Calculated properties

## SnV3O9 (space group Cc)
r2SCAN+U results
C11: 64.1 GPa
C12: 29.3 GPa
C13: 12.0 GPa
C22: 92.1 GPa
C23: 34.8 GPa
C33: 68.0 GPa

## RbSrAcCl6 (space group P-31c)
r2SCAN+rVV10 results
mean Rb Bader volume: 29.1 Å^3
mean Sr Bader volume: 19.0 Å^3
mean Ac Bader volume: 24.9 Å^3
mean Cl Bader volume: 39.2 Å^3